r2SCAN+rVV10 predicts that the reaction N-H* + MoO2Cl2 → N-MoO2Cl* + HCl at a full inhibitor layer of acetic acid (bound by AcOH + NH2* → C2H3O2* + NH3; 4.3 per nm²), less one molecule per cell, on amorphous Si3N4 with 4.3 NH2 and 4.3 NH per nm² (1.16 nm² cell) (remark: one patch of a glass that a learned potential made; the slab has a lower form) has a net Bader charge of the reacting N atom at the TS of -1.98 e, a net Bader charge of the reacting H atom at the TS of 0.41 e, a net Bader charge of the reacting Mo atom at the TS of 2.57 e and a net Bader charge of the reacting Cl atom at the TS of -0.51 e.
DFT (LDA) predicts that bilayer WS2 (0° twist, sliding from AbA BcB to AbA CaC) (out-of-plane pressure of 4 GPa, stacking labeled bottom to top, anions in uppercase) (remark: not checked against measurements) has a monolayer C11^2D of 158.4 N/m and a monolayer C12^2D of 32.1 N/m.
LAK on r2SCAN geometries gives an In atom (neighbours O at 2.07, 2.11, 2.13 and 2.24 Å; nearest metal Ga at 2.81 Å; 2.77 Å from the defect) with the most spin in its sphere at an O vacancy holding one H (charge 0; as H on metal; the missing O was bonded to 3 In and 1 Ga; nearest metals Ga at 1.8 Å, In at 2.2 Å, In at 2.4 Å, In at 2.8 Å and Ga at 3.0 Å) in In-Ga-O in the amorphous phase (In:Ga at. ratio 1:2) (remark: a learned potential made the glass; this form is never the stable one in HSE06) an integrated s spin density within the atom's PAW sphere of 0.085 electrons, a spin-up minus spin-down p occupancy of the atom's PAW sphere of 0.065 electrons and a net spin of d character in the atom's projector augmented-wave sphere of 0.012 electrons.
r2SCAN on r2SCAN+rVV10 geometries gives a surface O atom (bonded to 3 Al; accepting an H bond from O; 3.0 Å below the adsorbate-free surface's top heavy atom) beside intact adsorbed BH3 on amorphous Al2O3 with a surface OH density of 7.2 nm⁻² (surface coverage 0.90 nm⁻²) (remark: one small patch, and a learned potential made the glass; the surface is metastable, as it has a lower form; a bond of the surface opens) a ground-state partial charge on O from Bader analysis of -1.64 e and a Bader charge on core-ionised O, counting the hole's positive charge of -0.94 e.
rev-vdW-DF2 gives an ordered monolayer of the carboxylic acid C7H6O2 (R-COOH → RCOO* + ½ H2, R = phenyl) on clean tungsten (110) surface (surface density 4.72 molecules per nm², 2 in each cell) (remark: not checked against measurements) a reaction energy per molecule relative to the uncoated surface and gas-phase molecules (negative = favorable) of -2.53 eV, a reaction energy per unit area relative to the uncoated surface and gas-phase molecules (negative = favorable) of -11.9 eV/nm² and a work function of the unfunctionalized surface of 5.07 eV.
transition-state theory on r2SCAN+rVV10 gives the reaction MoCl5 → MoCl5* (between the inhibitors) at a full inhibitor layer of butanal (bound by butanal → C4H7O* + ½ H2; 5.9 per nm²), less one molecule per cell, on pristine Mo(110) (supercell area 1.54 nm², p_gas = 10 Pa) (remark: not checked against measurements; each molecule is taken to wait as the bound ion; from a constrained structure, not a true saddle; the adsorbed precursor is ionized, so this holds only at about one per cell; the inhibitors move aside, over an unknown barrier; the top may be a constrained point on the way into the layer; with estimated vibrations) a log10 of the prefactor of the reaction from the adsorbed state in s⁻¹ at 400 °C of 12.2 and a base-10 logarithm of the unimolecular rate constant from the adsorbed state in s⁻¹ at 400 °C of 8.4.
r2SCAN+rVV10 gives a freestanding ZrO2 membrane with (010) faces and 6 cation layers, derived from the monoclinic P21/c polymorph (O → 2 F substitution, 2 per 27 Å² on each side) (remark: not checked against measurements) an ECoN in cation layer 1 from the surface (mean of both sides) of 6.5, an ECoN in cation layer 2 from the surface (mean of both sides) of 6.7 and an ECoN in cation layer 3 from the surface (mean of both sides) of 6.7.
r2SCAN-D4//ωB97X-D3(BJ) gives the gas-phase ion-pair formation e⁻ + VF5 → VF4⁺ + F⁻ + e⁻ (remark: not checked against measurements) a thermochemical threshold Eth(0 K) of 10.01 eV.
PBEsol on HSE06 geometries predicts that B on Si's site next to Ge on Si's site in alpha-quartz SiO2 [P3221] (charge +1, spin 1, about C1 symmetry) (remark: HSE06, which gave the structure, may spread the hole too far) has a total spin population on the B atoms of -0.02 electrons, a total spin population on the Ge atoms of 0.00 electrons, a total spin population on the O atoms of 2.03 electrons and a total spin population on the Si atoms of -0.01 electrons.
r2SCAN on r2SCAN+rVV10 geometries gives one CO2 molecule in hydrogenated amorphous silicon carbide (SiC:H) with 42% H (modelled as Si40C44H60) (remark: not checked against measurements; the glass is a bond-switching model; for the intact gas, which may also react with the glass) a ΔE_sol (free gas → lowest-energy site, negative if exothermic, median over 5 cells) of 0.13 eV.
DFT-r2SCAN gives an O atom (bonded to 4 In; 3.86 Å from the defect) at interstitial H (charge +1; as a hydroxyl; nearest metals In at 2.5 Å, In at 2.6 Å, In at 2.6 Å, In at 2.9 Å and In at 3.1 Å) in amorphous mixed oxide of indium, gallium and zinc in the atomic proportions 10:1:1 (remark: such values missed their lab check; a learned potential made the glass) a ¹⁷O quadrupolar coupling constant C_Q of -2.93 MHz and an electric field gradient asymmetry parameter of 0.53.
B2GP-PLYP-D3(BJ)//ωB97X-D3(BJ) gives the electron-impact fragmentation of Ba(OH)2 gas into the positive ion Ba(OH)⁺ and the negative ion OH⁻ (remark: not checked against measurements) a thermochemical threshold Eth(0 K) of 7.23 eV.
DFT-r2SCAN gives InGaZnO4 (R3m) with Zr on 25% of the In sites (3.1×10²¹ cm⁻³) (crystal with Ga and Zn in separate layers, periodic array of neutral dopants, at the undoped r2SCAN lattice, no spin-orbit coupling) (remark: not checked against measurements) a no. of mobile electrons per dopant atom of 1.
transition-state theory on ωB97M(2)//PBE0-D3(BJ) predicts that the gas-phase reaction SiH2Me2 + NH3 → SiHMe2(NH2) + H2 (remark: not checked against measurements; the barrier from the reactants' complex may be much higher) has a log10 k_eff (s⁻¹) per molecule at 100 Pa co-reactant pressure and 200 °C of -16.6, a log10 k_eff (s⁻¹) per molecule at 100 Pa co-reactant pressure and 300 °C of -13.2 and a log10 k_eff (s⁻¹) per molecule at 100 Pa co-reactant pressure and 400 °C of -10.8.
rev-vdW-DF2 predicts that the band of the torsion of OH bonded to Ge (the lower in wavenumber of 2 such; one mode per cell) at the reacting site after the step O-H* + SiMe3(NMe2) → O-SiMe3* + HNMe2 on Ge(100)-(2×1) with coadsorbed OH and H (one pair per dimer, all OH along one edge of the dimer row) (slab model with a cell area of 1.3 nm²) (remark: the product may have lower forms) has a wave number (harmonic) of 429 cm^-1.
ωB97M-V/C-PCM//B3LYP-D4 gives the aqueous reaction CH3COOH + Ga(OH)2(PH2)(H2O) → Ga(OH)2(OC(O)(CH3))(H2O) + PH3 (solutes in molecular (undissociated) form, 1 M in pure water, implicit solvation only) (remark: checked against only a few measurements) a Gibbs free energy of reaction at 25 °C of -39.4 kJ/mol.